Calculated properties

When technetium incorporated on the gallium sublattice in β-gallium(III) oxide in C2/m (charge +3, spin 1/2, on the Ga site with 4 O at a mean 1.84 Å, about Cs symmetry, nucleus: Ga with 6 O at 1.91 to 2.20 Å, 3.49 Å from the atom with the most spin, mean of 2 alike) is calculated with HSE06, the ⁶⁹Ga quadrupolar coupling constant CQ is 22.1 MHz, the EFG asymmetry parameter η is 0.73 and the spin density integrated over the atom's Voronoi cell is 0.000 electrons.

When the reaction of Ti(NH2)2Br2 with NH3 to form Ti(NH2)3Br and HBr in the gas phase is calculated with ωB97X-D3(BJ), the first reactant's reacting Ti–Br bond length is 2.36 Å, the Ti-Br Mayer BO (reacting bond, reactant 1) is 1.04, the net charge on the Ti atom in reactant 1 by Hirshfeld partitioning is 0.46 e, the d(H–N) of the reacting bond in the second reactant is 1.01 Å and the H-N Mayer BO (reacting bond, reactant 2) is 1.00.

We ran ωB97M-V/C-PCM//B3LYP-D4 on HF-induced splitting of Ti(OH)3-OTi(OH)3 (TiO2 model cluster) at its Ti–O bond under aqueous conditions (1 further explicit water, 1 mol/L etchant, metal-first pathway (the new group binds the metal first)) (remark: this method missed its lab check; the change with temperature is unreliable; the metal has fewer neighbors than in many solids, so may react far more easily than its film; the metal may hold too few waters; ωB97M-V's barriers on metals are below measured ones; forms with a further bridge, which can be much lower, were left out) and found that its decadic logarithm of the Eyring–Polanyi rate per bond in s⁻¹ at 80 °C with etchant at 1 mol dm⁻³ is 1.7.

We ran RPBE on rescaled r2SCAN geometries on a free-standing 0.83 nm diameter [100] nanowire of OsAl in Pm-3m (12 atoms per repeat, as Al6Os6) (remark: this method missed its lab check on elements' work functions) and found that its work function Φ is 4.20 eV.

We ran binary-encounter-Bethe (BEB) theory on G0W0 levels//ωB97X-D3(BJ) on gaseous GaMe2(nBu) (name: butyldimethylgallium) (remark: not checked against measurements) and found that its electron collisional ionisation rate coefficient in a Maxwellian plasma with kT_e = 2 eV is 5.2e-16 m³/s, its electron collisional ionisation rate coefficient in a Maxwellian plasma with kT_e = 3 eV is 4.3e-15 m³/s, its electron collisional ionisation rate coefficient in a Maxwellian plasma with kT_e = 5 eV is 2.9e-14 m³/s and its electron collisional ionisation rate coefficient in a Maxwellian plasma with kT_e = 10 eV is 1.5e-13 m³/s.

We ran HSE06 on r2SCAN geometries on a Ga atom (bonded to 4 O; 1.94 Å from the defect) at an O vacancy (charge +2; the missing O was bonded to 1 In and 2 Ga; nearest metals Ga at 1.9 Å, Ga at 2.1 Å, In at 2.4 Å, In at 3.4 Å and In at 3.6 Å) in amorphous InGaO_x (In/Ga = 1/1) (remark: such values missed their lab check; a learned potential made the glass) and found that its ⁷¹Ga NMR quadrupolar coupling parameter C_Q is 16.6 MHz.

We ran PBEsol ΔSCF on HSE06 geometries on a Ga atom (bonded to 1 F at 1.76 Å and 3 N at 1.91 to 1.94 Å; bonded to the added F; 0.9 Å into the GaN from the interface at the Ga face (0001) of GaN) at a Ga dangling bond (backed by three N) with added F (charge 0; at the interface at the Ga face (0001) of GaN) in a stack of SiO2/GaN stack with interfaces on the polar GaN faces (remark: atoms' shifts narrowly missed their lab check; one small model of the interface) and found that its ΔBE (Ga 2p, same atom, with defect minus without) is 0.27 eV, its Ga 2p initial-state shift referenced to the same atom without the defect is -0.07 eV and its ΔEB^final(Ga 2p), screening term only, vs. the same atom without the defect is 0.34 eV.

When an O atom (bonded to 1 Ga and 2 Zn; 3.48 Å from the defect) at an O vacancy with one H 4.0 Å away (charge -1; as H on metal; the missing O was bonded to 2 Ga and 2 Zn; the metals nearest to the vacant site are Ga at 1.3 Å, Zn at 1.8 Å, Zn at 2.1 Å, Zn at 3.2 Å and Zn at 3.4 Å) in amorphous GaZnO_x (Ga/Zn = 1/1) is calculated with r2SCAN (remark: such values missed their lab check; a learned potential made the glass; metals trap two of the electrons), the ¹⁷O quadrupolar coupling constant C_Q is 4.31 MHz and the EFG asymmetry parameter η is 0.54.

When the Y(Zr)-Cl(O) associate in monoclinic zirconium oxide in P21/c (charge +1, spin 1/2, on the O site with 3 Zr at a mean 2.09 Å, about C1 symmetry, nucleus: O with 3 Zr at 2.04 to 2.18 Å, 2.65 Å from the atom with the most spin) is calculated with r2SCAN on HSE06 geometries (remark: this charge is never the stable one), the ¹⁷O nuclear quadrupole coupling e²Qq/h is -1.02 MHz and the spin density integrated over the atom's Voronoi cell is 0.062 electrons.

We ran r2SCAN on interstitial N next to interstitial N in wurtzite GaN in P63mc (charge +1, C1 symmetry, local vibrational mode: the highest of 7, shared by the defect's N and N) and found that its Δω_harm (¹⁴N → ¹⁵N at both defect N sites) is -38.7 cm⁻¹.

When the reaction Cu* + Br* → Cu vacancy + CuBr(g) at a top Cu atom (originally bonded to 3 Br) on CuBr(110) surface (1.78 nm² surface cell) is calculated with HSE06-D3(BJ)//r2SCAN+rVV10 (remark: not checked against measurements; the whole slab distorted, so it may not be the real surface), the ΔE_des of the etch product is 3.14 eV.

When the nearest metal to an H on metal at an O vacancy holding one H (charge +1) in amorphous In-Ga-Zn oxide (In:Ga:Zn = 3:1:1) is calculated with HSE06 on r2SCAN geometries (remark: such values missed their lab check; a learned potential made the glass; some sites include a lasting rearrangement of the glass), the gallium-71 quadrupolar coupling magnitude C_Q averaged across 8 sites where the atom is gallium is 17.6 MHz, the smallest absolute ⁷¹Ga NQCC (C_Q) across 8 sites where that atom is Ga is 6.8 MHz, the maximum magnitude of C_Q(⁷¹Ga) over 8 such Ga sites is 33.0 MHz, the std. dev. (1σ) of abs(C_Q) for ⁷¹Ga over 8 sites where the atom is Ga is 8.3 MHz, the mean absolute ⁷¹Ga quadrupolar coupling constant C_Q for the 3 GaO_3H_1 sites is 17.5 MHz and the mean absolute ⁷¹Ga quadrupolar coupling constant C_Q for the 5 GaO_4H_1 sites is 17.7 MHz.

We ran HSE06 on C on Al's site next to Si on Al's site in α-Al2O3 in R-3c (charge -1, spin 1/2, about C1 symmetry, nucleus: Al with 6 O at 1.83 to 2.10 Å, 3.13 Å from the atom with the most spin) and found that its e²qQ/h of ²⁷Al is 5.04 MHz, its EFG asymmetry parameter η is 0.40, its spin density integrated over the atom's Voronoi cell is 0.005 electrons, its PAW-sphere s spin population of the atom is 0.001 electrons, its local p-channel spin population (PAW-sphere projection) is 0.002 electrons and its Nd↑ − Nd↓ in the atom's PAW sphere is 0.001 electrons.

When the band of the bend of CH bonded to two C and Ru (the 6th highest in wavenumber of 7 such; 3 modes per cell) at the reacting site after the step C5H5* → C5H4* + H* (earlier: Cp is adsorbed alone) on bare Ru(0001) surface (cell area 1.0 nm²) is calculated with rev-vdW-DF2 (remark: not checked against measurements; the product may have lower forms), the IIR per cell (E ⊥ surface) is 22 km/mol.

We ran transition-state theory on rev-vdW-DF2 with r2SCAN+rVV10's prefactor on a single Rh adatom on monolayer 1T-SnS2 (remark: the same calculation in r2SCAN+rVV10 missed its lab check on barriers) and found that its hopping rate per path in the easiest direction at 25 °C is 4.2e-15 s⁻¹, its hopping rate per path in the easiest direction at 100 °C is 1.3e-09 s⁻¹, its hopping rate per path in the easiest direction at 250 °C is 0.0022 s⁻¹ and its hopping rate per path in the easiest direction at 400 °C is 6.5 s⁻¹.

When CC(O)CHC(CF2)O adsorbed on Al/Cu-terminated θ-CuAl2(101) is calculated with rev-vdW-DF2, the adsorbate net charge from Bader charge analysis is -3.72 e, the work function change upon adsorption at one adsorbate per 1.41 nm² is 0.32 eV and the maximum harmonic vibrational wavenumber of the adsorbate is 3096 cm⁻¹.

When an O atom (neighbours Ga at 1.83 Å (which has 4 O), In at 2.07 Å (5 O), In at 2.18 Å (6 O)) in amorphous InGaZnO_x (In/Ga/Zn molar ratio 5/1/3) (quenched, defect-free, sample ID 5, 1 eV broadening applied, energy calibrant: measured ZnO peak) is calculated with r2SCAN with a full core hole (remark: not checked against measurements; a learned potential made the glass), the O K-edge XAS peak cross-section (1st of 2 peaks) is 1.17 Mb and the O K-edge XAS intensity at the top of peak 2 of 2 (as a cross section) is 1.02 Mb.

We ran DD-PBE0 on HSE06 geometries on Ta on Hf's site next to Y on Hf's site in monoclinic HfO2 in P21/c (charge +1, spin 1/2, about C1 symmetry, nucleus: Hf with 7 O at 2.03 to 2.29 Å, 2.14 Å from the atom with the most spin) (remark: the isotropic part lacks core polarization) and found that its isotropic hyperfine coupling constant of ¹⁷⁷Hf is -17.3 MHz and its ¹⁷⁷Hf dipolar HFC A_dip (A∥ = A_iso + 2A_dip) is -0.77 MHz.

We ran RPBE//rev-vdW-DF2 on CCH2CHC on O-precovered Rh(211) (5.6 O/nm²) (surface cell area 1.07 nm²) (remark: the same calculation in rev-vdW-DF2 missed its lab check on clean surfaces; the layer rearranges into a higher form than its reference, and a lower one may exist; the search may have missed a lower arrangement of the layer) and found that its E_form using CH4 gas and H2 gas as references is 5.80 eV and its ΔE_ads relative to the clean surface (positive = weaker adsorption) is 0.75 eV.

We ran r2SCAN on HSE06 geometries on the V(Ga)-B(Ga) associate in cubic gallium(III) arsenide (charge -1, spin 1, about Cs symmetry, nucleus: As with 1 B at 2.16 Å and 3 Ga at 2.49 Å, 3.56 Å from the atom with the most spin) and found that its CQ(⁷⁵As) is 28.9 MHz and its spin density integrated over the atom's Voronoi cell is 0.028 electrons.

When one NO molecule in low-density amorphous SiO2 (site of lowest insertion energy in one supercell, nearest atom of the unperturbed glass 3.11 Å from its center, tightest contact N–O 2.94 Å) is calculated with rev-vdW-DF2 on r2SCAN+rVV10 geometries (remark: not checked against measurements; the glass is a bond-switching model; the search can miss sites where the gas takes an electron or reacts), the solution energy E_sol (gas-phase reference, negative = bound) is -0.27 eV.

When the elementary step N2H4* → 2 NH2* on an Ir(111) slab with 1.2 EtCp/nm² precoverage (surface cell area 1.61 nm²) is calculated with RPBE//rev-vdW-DF2, the activation energy (Ea) relative to the adsorbed reactant state is 0.42 eV and the reverse activation energy relative to the separately adsorbed products is 1.26 eV.

When an intermetallic IrAl3(0001) slab in P63/mmc (Na3As-structured slab, 15.5 Å thick, cut with steps, 8.53 by 8.53 Å periodic cell, inter-axis angle 60°, on one of the two faces, the Ir atom 1.14 Å below the topmost atom) is calculated with r2SCAN (remark: r2SCAN probably overstates the clean faces' magnetism; may depend on the slab's thickness), the partial charge from Bader analysis is -4.78 e and the shortest Ir-Al interatomic distance is 2.516 Å.

We ran r2SCAN on HSE06 geometries on Cu on Ge's site in diamond-cubic Ge in Fd-3m (at the measured lattice, charge -2, spin 1/2, about Cs symmetry, nucleus: Ge with 1 Cu at 2.30 Å and 3 Ge at 2.43 to 2.47 Å, 3.73 Å from the atom with the most spin, mean of 2 alike) (remark: probably depends on the cell's size; sensitive to the k-mesh) and found that its spin density integrated over the atom's Voronoi cell is 0.040 electrons.

We ran ωB97M-V/SMD//B3LYP-D4 on the aqueous cleavage of the Si-Sb bond of Si(OH)3-SbH2 (a cluster model of antimony-doped silicon) by F⁻ (3 additional explicit water molecules, 1 M etchant, associative mechanism) (remark: this method missed its lab check; no saddle was found, so a constrained structure stands in for it) and found that its electronic energy of the silicon–antimony bond cleavage transition state (TS2) referenced to the infinitely separated reactants is -61.2 kJ mol⁻¹.

We ran PBEsol on the band of the Ga-O stretch of OH bonded to Ga and Mo (one mode per cell) at the reacting site before the step O-H* + O-MoO2Cl* → (O)2MoO2* + HCl (earlier: MoO2Cl2 binds at O-H and loses Cl as HCl) on amorphous InGaZnO4 with 6.9 OH per nm² (1.2 nm² cell) (remark: one small patch, and a learned potential made the glass) and found that its average bond length for the stretching mode is 1.856 Å.

We ran RPBE ΔSCF on r2SCAN+rVV10 geometries on a Cl atom (in AlCl2; bonded to Al; accepting an H bond from N; one of 2 alike) of the adsorbed product of the step N-H* + AlCl3 → N-AlCl2* + HCl on (111) face of TiN with NH filling all positions of the missing next nitrogen layer (adsorbate coverage of 1.08 per nm²) (remark: not checked against measurements; an idealized termination; the product may have lower forms) and found that its BE(Cl 2p3/2) + Φ(adsorbate-free surface) − BE(Cl 2p3/2, Cl bonded to Al in AlCl3 gas) is -4.81 eV.

We ran r2SCAN+rVV10 on rescaled rev-vdW-DF2 geometries on inward diffusion of O at the Si/Ti-terminated TiSi(210) surface (axes b < c < a, 1.0 O atoms/nm², from its most stable site up to 2.15 Å deep to that 2.15 to 4.3 Å deep) (remark: not checked against measurements; a host atom moved far off its site) and found that its overall electronic energy barrier (w/o ZPVE) is 1.19 eV.

We ran PBEsol on HSE06 geometries on Ni(Mg) in magnesia (MgO) in Fm-3m (charge -1, spin 1/2, about D2h symmetry, nucleus: Ni with 6 O at 2.15 to 2.26 Å, part of the defect and with the most spin) (remark: not a gapped ground state in this method) and found that its spin density integrated over the atom's Voronoi cell is 0.920 electrons.

We ran PBEsol on N diffusion along the coincidence interface of Ru(0001) with N-terminated WC-type TaN(0001) (16:13 heterointerface supercell, azimuthal angle 13.9°, misfit strain of 2.2% and 2.2% accommodated in TaN) (remark: the same calculation in r2SCAN missed its lab check; an idealized interface; some host atoms leave their sites in the lowest form) and found that its Q = E_f + Em along [2-1-10] (E_f = 0 if no defect must form) is 1.39 eV, its Q = E_f + Em along [01-10] (E_f = 0 if no defect must form) is 1.39 eV, its minimum activation energy over directions, referenced to bulk diffusion is 0.32 eV and its activation energy in the easiest direction minus the bulk value, plus the segregation energy is -0.26 eV.

When Ar at the Mo(110)/α-Al2O3(0001) coincidence interface with Al-terminated α-Al2O3 (area per solute 0.77 nm², supercell with 11:4 surface cells, rotation angle 7.1°, in-plane strains in Al2O3 of 2.4% and -3.9%) is calculated with PBEsol (remark: the same calculation in r2SCAN missed its lab check; an idealized interface, with no sites tried inside the Al2O3; the cell's two interfaces act on each other across the thin layer; a lower, rearranged form isn't counted), the change in ideal work of separation per segregant atom, Rice-Wang thermodynamic model, segregant on the Mo fracture surface (negative if embrittling) is -4.36 eV.

We ran HSE06 on r2SCAN geometries on an O atom (bonded to 4 In; 2.48 Å from the defect) at an O vacancy (charge +2; the missing O was bonded to 3 In; nearest metals In at 2.1 Å, In at 2.2 Å, In at 2.5 Å, In at 3.4 Å and In at 3.8 Å) in In2O3 with an amorphous structure (remark: such values missed their lab check; a learned potential made the glass) and found that its ¹⁷O quadrupolar coupling constant C_Q is 3.65 MHz.